Simulation summary

r2SCAN+rVV10 predicts that the rubidium magnesium plutonium selenide Rb2MgPu2Se6 (space group C2/m) has an electron mass parallel to the b-axis of 8.8 mₑ and an effective electron mass in the a direction of 11 mₑ. r2SCAN+rVV10 predicts that C11H14Cl2N2Sn (space group P-1) has an effective electron mass at 7° to the a direction of 0.86 mₑ, an effective electron mass at 8° to the c direction of 3.6 mₑ and an effective mass of electrons (2° from the normal to the a–c plane) of 10 mₑ. r2SCAN+rVV10 predicts that Cs6SF4 (space group Cmcm) has an effective electron mass in the a direction of 0.46 mₑ, an effective electron mass in the c direction of 0.50 mₑ and an electron mass parallel to the b-axis of 0.53 mₑ. r2SCAN meta-GGA predicts that CeWO5 (space group C2/c) has an effective electron mass in the c direction of 1.2 mₑ and an electron mass parallel to the b-axis of 1.4 mₑ. r2SCAN meta-GGA gives the barium cadmium zinc fluoride BaCdZn2F8 (space group P-1) an effective mass of electrons (13° from the normal to the a–c plane) of 0.52 mₑ, an effective electron mass at 5° to the a direction of 0.55 mₑ and an electron mass 7° off the ab-plane normal of 0.68 mₑ. r2SCAN+U+rVV10 predicts that K4Ti4OI12 (space group Cm) has a m_e* at 14° from the (100) plane normal of 24 mₑ. r2SCAN meta-GGA predicts that the strontium yttrium rhodium oxide Sr3YRhO6 (space group R-3c) has an effective mass of conduction electrons within the a–b plane of 6.1 mₑ and an effective electron mass in the c direction of 3.9 mₑ. r2SCAN+rVV10 predicts that the rubidium scandium uranium sulfide Rb3Sc3US8 (space group R-3m) has an effective mass of conduction electrons within the a–b plane of 5.8 mₑ. r2SCAN+rVV10 gives sodium hexahydroxogermanate (space group R-3) an effective mass of conduction electrons within the a–b plane of 0.43 mₑ and an effective electron mass in the c direction of 0.40 mₑ. r2SCAN+rVV10 predicts that RbSnSe2S (space group P-1) has an electron mass 19° off the ab-plane normal of 0.28 mₑ, an effective mass of electrons (11° from the normal to the a–c plane) of 0.98 mₑ and an effective electron mass at 12° to the a direction of 1.2 mₑ. r2SCAN+rVV10 gives Na2AgAsS4 (space group I-4) an effective mass of conduction electrons within the a–b plane of 1.2 mₑ and an effective electron mass in the c direction of 0.95 mₑ. r2SCAN meta-GGA predicts that Na2Sc(CO3)(PO4) (space group P21/m) has an effective electron mass in the a direction of 2.8 mₑ and an electron mass parallel to the b-axis of 7.1 mₑ. r2SCAN+rVV10 predicts that the silver indium tin telluride AgInSnTe4 (space group I-4) has an effective mass of conduction electrons within the a–b plane of 0.39 mₑ and an effective electron mass in the c direction of 0.35 mₑ. r2SCAN meta-GGA predicts that CsTl2Sc3F12 (space group R-3m) has an effective mass of conduction electrons within the a–b plane of 7.0 mₑ. r2SCAN meta-GGA gives the ruthenium osmium antimonide RuOsSb4 (space group P2/m) a m_e* at 7° from the (100) plane normal of 0.51 mₑ, an electron mass parallel to the b-axis of 0.66 mₑ and an effective electron mass at 7° to the c direction of 1.7 mₑ. r2SCAN+U predicts that Sr2TaVO6 (space group I4/m) has an effective mass of conduction electrons within the a–b plane of 0.49 mₑ. r2SCAN+rVV10 gives CuBrCl (space group Cm) an electron mass parallel to the b-axis of 3.6 mₑ and an effective electron mass in the c direction of 3.9 mₑ. r2SCAN+rVV10 predicts that C6H5ClN6 (space group Pc) has an effective electron mass in the a direction of 1.4 mₑ, an effective electron mass in the c direction of 20 mₑ and an electron mass parallel to the b-axis of 49 mₑ. r2SCAN+rVV10 predicts that SeF (space group P1) has an effective electron mass at 23° to the a direction of 0.76 mₑ, an effective mass of electrons at an angle of 25° to [111] of 1.8 mₑ and an effective mass of electrons at an angle of 6° to [1−11] of 3.6 mₑ. r2SCAN+rVV10 predicts that C14H16N2O6S2 (space group P2_1/c) has an electron mass parallel to the b-axis of 3.9 mₑ. r2SCAN+U gives VAs2O7 (space group P2_1) an effective electron mass in the a direction of 7.6 mₑ and an electron mass parallel to the b-axis of 22 mₑ. r2SCAN meta-GGA gives indium tantalate (space group C2/m) an electron mass parallel to the b-axis of 0.65 mₑ, an effective electron mass at 34° to the a direction of 0.66 mₑ and an electron mass 34° off the ab-plane normal of 0.95 mₑ. r2SCAN meta-GGA predicts that Fr2OsO2F4 (space group C2/m) has an electron mass parallel to the b-axis of 2.5 mₑ, an electron mass 18° off the ab-plane normal of 18 mₑ and an effective electron mass at 18° to the a direction of 28 mₑ. r2SCAN meta-GGA predicts that AgSiF6 (space group P-1) has an effective electron mass at 5° to the c direction of 8.2 mₑ and a m_e* at 15° from the (100) plane normal of 25 mₑ. r2SCAN+rVV10 gives the lithium barium uranium sulfide LiBa3US6 (space group R-3c) an effective mass of conduction electrons within the a–b plane of 4.0 mₑ and an effective electron mass in the c direction of 3.9 mₑ. r2SCAN+rVV10 gives the potassium sodium actinium bromide KNa2AcBr6 (space group R3) an effective mass of conduction electrons within the a–b plane of 0.38 mₑ and an effective electron mass in the c direction of 0.40 mₑ. r2SCAN meta-GGA predicts that Rb6Te2O9 (space group C2/c) has an electron mass parallel to the b-axis of 0.80 mₑ, a m_e* at 18° from the (100) plane normal of 0.83 mₑ and an effective electron mass at 18° to the c direction of 0.90 mₑ. r2SCAN+rVV10 predicts that GaBrF (space group P-1) has an effective mass of electrons at an angle of 8° to [011] of 0.43 mₑ, a m_e* at 15° from the (100) plane normal of 1.3 mₑ and an effective mass of electrons at an angle of 14° to [01−1] of 3.4 mₑ. r2SCAN+rVV10 gives C2H4LiN5O6 (space group C2/c) a m_e* at 2° from the (100) plane normal of 1.9 mₑ, an effective electron mass at 2° to the c direction of 16 mₑ and an electron mass parallel to the b-axis of 17 mₑ. r2SCAN+U+rVV10 gives the potassium magnesium chromium bromide KMgCrBr6 (space group P-31c) an effective mass of conduction electrons within the a–b plane of 12 mₑ. r2SCAN meta-GGA predicts that the sodium actinium titanium oxide NaAcTiO4 (space group P4/nmm) has an effective mass of conduction electrons within the a–b plane of 0.62 mₑ. r2SCAN meta-GGA predicts that Ca3Si4P6 (space group P2_1/m) has an effective electron mass at 4° to the a direction of 0.33 mₑ, an electron mass parallel to the b-axis of 0.56 mₑ and an electron mass 4° off the ab-plane normal of 1.7 mₑ.